Calculated properties

When the reaction HBpin → B(pin)* + H* (HBpin = pinacolborane) on clean (0001) facet of Ru (1.01 nm² supercell) is calculated with optB88-vdW//r²SCAN+rVV10 (remark: r2SCAN+rVV10 missed its lab check on barriers; a higher saddle may lie on the way), the ETS relative to the separated reactants is -1.46 eV and the highest barrier measured from an on-path minimum is 0.02 eV.
When the reaction [C2H5O]* + HfCp(NMe2)3 → NMe2* + [C2H5O]Hf(C5H5)(NMe2)2 (HfCp(NMe2)3 = (cyclopentadienyl)tris(dimethylamido)hafnium) at a full inhibitor layer of ethanol (bound by EtOH + OH* → C2H5O* + H2O; 5.9 per nm²), less one molecule per cell, on amorphous HfO2 film surface with an areal OH density of 6.7/nm² (1.19 nm² supercell) is calculated with r²SCAN+rVV10 (remark: not checked against measurements; a higher saddle may lie on the way; from a constrained structure, not a true saddle; one patch of a glass that a learned potential made; the constraint may raise the top), the ETS relative to the separated reactants is 1.89 eV and the activation barrier relative to the adsorbed state is 2.82 eV.
When the reaction Hf(MeCp)2Me(OMe) → C14H19HfO* + H* (by C-H scission; Hf(MeCp)2Me(OMe) = methoxo(methyl)bis(methylcyclopentadienyl)hafnium) at a full inhibitor layer of pyridine (bound by pyridine → C5H4N* + ½ H2; 4.7 per nm²) on clean (110) facet of W (1.48 nm² supercell) is calculated with optB88-vdW//r²SCAN+rVV10 (remark: not checked against measurements; the inhibitors move aside, over an unknown barrier), the ETS relative to the separated reactants is 1.85 eV, the activation barrier relative to the adsorbed state is 2.73 eV and the inhibitor-induced shift in transition-state energy (inhibited minus uninhibited surface, each at its best site) is 4.08 eV.
When the reaction [C8H11O2Si]* + Ru(tmm)(CO)3 → [C8H11O2Si]Ru(tmm)(CO)2* + CO (Ru(tmm)(CO)3 = tricarbonyl(trimethylenemethane)ruthenium) at a full inhibitor layer of trimethoxy(phenyl)silane (bound by SiPh(OMe)3 + H* → SiC8H11O2* + CH4O; 2.1 per nm²) on amorphous SiO2 film surface with an areal OH density of 4.1/nm² (1.45 nm² supercell) is calculated with rev-vdW-DF2//r²SCAN+rVV10 (remark: not checked against measurements; an unconfirmed saddle; one patch of a glass that a learned potential made; the slab has a lower form), the ETS relative to the separated reactants is 1.25 eV and the activation barrier relative to the adsorbed state is 1.83 eV.
When the reaction Hf(NEtMe)4 → Hf(NEtMe)3* + NEtMe* (Hf(NEtMe)4 = tetrakis(ethylmethylamido)hafnium) at a full inhibitor layer of ethanol (bound by EtOH → C2H5O* + ½ H2; 4.7 per nm²) on clean (111) facet of Cu (1.48 nm² supercell) is calculated with optB88-vdW//r²SCAN+rVV10 (remark: not checked against measurements; from a constrained structure, not a true saddle; the inhibitors move aside, over an unknown barrier), the ETS relative to the separated reactants is 0.00 eV, the activation barrier relative to the adsorbed state is 0.97 eV and the inhibitor-induced shift in transition-state energy (inhibited minus uninhibited surface, each at its best site) is 1.10 eV.
We ran optB88-vdW//r²SCAN+rVV10 on the reaction [CH3O]* + Ru(EtCp)2 → EtCp* + [CH3O]Ru(EtCp) (Ru(EtCp)2 = bis(ethylcyclopentadienyl)ruthenium) at a full inhibitor layer of trimethoxy(propyl)silane (bound by Si(nPr)(OMe)3 → SiC5H13O2* + CH3O*; 1.7 per nm²) on clean TiN (100) facet (1.78 nm² supercell) (remark: not checked against measurements; from a constrained structure, not a true saddle) and found that its ETS relative to the separated reactants is 5.24 eV.
We ran r²SCAN on r²SCAN+rVV10 geometries on the reaction P-O + NH3 → P-NH2 + H-O of one molecule with one P-O bond in borophosphosilicate glass with three B and two P to 14 Si (modelled as Si28B6P4O75) (mean over 3 typical bonds) (remark: barely checked against measurements; the glass is a bond-switching model; probably about 0.2 eV too low, to judge by coupled cluster on molecules; at some sites a higher saddle may lie on the way; at some sites the H passes by way of another atom) and found that its reaction barrier measured from the free molecule and the empty glass is 1.78 eV.
We ran HSE06-D3(BJ)//r²SCAN+rVV10 on the reaction N-H* + Hf(MeCp)2Me2 → N-Hf(MeCp)2Me* + CH4 (Hf(MeCp)2Me2 = dimethylbis(methylcyclopentadienyl)hafnium) at a full inhibitor layer of acetic acid (bound by AcOH + NH2* → C2H3O2* + NH3; 4.3 per nm²), less one molecule per cell, on NH2/NH-terminated amorphous Si3N4 (4.3 NH2/nm², 4.3 NH/nm²) (1.16 nm² supercell) (remark: not checked against measurements; its edge-sharing tetrahedra may be unusually reactive; one patch of a glass that a learned potential made; the slab has a lower form) and found that its ETS relative to the separated reactants is 0.95 eV, its inhibitor-induced shift in transition-state energy (inhibited minus uninhibited surface, each at its best site) is 0.98 eV, its reaction energy to the adsorbed products, relative to the separated reactants is -0.79 eV and its reaction energy including product desorption, relative to the separated reactants is -0.59 eV.
When the reaction MoO2Cl2 → MoO2Cl* + Cl* at a full inhibitor layer of 1-hexyne (bound by BuCCH → C6H9* + ½ H2; 5.9 per nm²), less one molecule per cell, on bare Mo(110) (1.54 nm² cell) is calculated with optB88-vdW//r²SCAN+rVV10 (remark: not checked against measurements; from a constrained structure, not a true saddle; the top may be a constrained point on the way into the layer), the ETS relative to the separated reactants is -0.24 eV.
We ran optB88-vdW//r²SCAN+rVV10 on the reaction [C2H5O]* + MoCl5 → Cl* + [C2H5O]MoCl4 at a full inhibitor layer of ethanol (bound by EtOH + OH* → C2H5O* + H2O; 4.7 per nm²) on amorphous Ta2O5 with 4.7 OH per nm² (1.27 nm² cell) (remark: not checked against measurements; a higher saddle may lie on the way; from a constrained structure, not a true saddle; one patch of a glass that a learned potential made; the products lie above the transition state; the slab has a lower form; the top may be a constrained point on the way into the layer) and found that its ETS relative to the separated reactants is -0.53 eV.
We ran optB88-vdW//r²SCAN+rVV10 on the reaction Hf(NMe2)4 → Hf(NMe2)3* + NMe2* (Hf(NMe2)4 = tetrakis(dimethylamido)hafnium) at a full inhibitor layer of (dimethylamino)trimethylsilane (bound by SiMe3(NMe2) → SiC4H12N* + CH3*; 0.9 per nm²) on clean a-Al2O3 surface (1.11 nm² supercell) (remark: not checked against measurements; an unconfirmed saddle; one patch of a glass that a learned potential made) and found that its ETS relative to the separated reactants is 0.14 eV and its activation barrier relative to the adsorbed state is 1.55 eV.
When the reaction O-H* + Ru(tmm)(CO)3 → O-Ru(CO)3(tmm·H)* (Ru(tmm)(CO)3 = tricarbonyl(trimethylenemethane)ruthenium) at a full inhibitor layer of 3-hexyne (bound by hexyne + H* → C6H11*; 2.8 per nm²) on Cu2O(100) with 5.6 bridging OH per nm² (a model of copper's native oxide) (1.43 nm² cell) is calculated with rev-vdW-DF2//r²SCAN+rVV10 (remark: not checked against measurements), the ETS relative to the separated reactants is 2.68 eV, the activation barrier relative to the adsorbed state is 3.09 eV, the inhibitor-induced shift in transition-state energy (inhibited minus uninhibited surface, each at its best site) is 2.28 eV and the reaction energy to the adsorbed products, relative to the separated reactants is 1.89 eV.
We ran rev-vdW-DF2//r²SCAN+rVV10 on the reaction [C2H4O]H* + HfCl4 → [C2H4O]HfCl3* + HCl at a full inhibitor layer of ethanol (bound by EtOH → C2H5O* + ½ H2; 4.2 per nm²) on clean (111) facet of Pt (1.67 nm² supercell) (remark: not checked against measurements; from a constrained structure, not a true saddle; the reference layer relaxed to a lower form) and found that its ETS relative to the separated reactants is -0.11 eV and its activation barrier relative to the adsorbed state is 1.12 eV.
We ran rev-vdW-DF2 on r²SCAN+rVV10 geometries on the reaction Si-O + NH3 → Si-NH2 + H-O of one molecule with one Si-O bond in porous organosilica glass (SiCOH) with Me/Si = 2/3 (simulation cell: Si27C18O45H54) (attack on Si bonded to 3 O and 1 C, cleaving one typical 1.62 Å bond to O that bridges 2 Si at 152°) (remark: barely checked against measurements; the glass is a bond-switching model; probably about 0.2 eV too low, to judge by coupled cluster on molecules) and found that its reaction barrier measured from the free molecule and the empty glass is 1.52 eV and its Ea (from the molecule's lowest state next to the bond) is 1.88 eV.